DFT results

PBE0@PBE run on wurtzite AlAs [P63mc, hexagonal], (11-20) face, film 12.0 angstroms in thickness finished: calculated band gap = 2.9 eV; vs lab value: bulk AlAs (F-43m): band gap 2.16 eV (298 K)